DFT (PBE) run on PtFeGeSi in #4 (remark: doubtful) finished: bulk modulus B0 = 99 GPa